Simulation summary

Task: estimate the DFT (r2SCAN) result for orthorhombic Cu4CdHgSn2Te8 (Amm2).
Answer: energy of mixing ΔE_mix (reference states: Cu2CdSnTe4 and Cu2HgSnTe4, both in space group I-42m) 0.016 meV/atom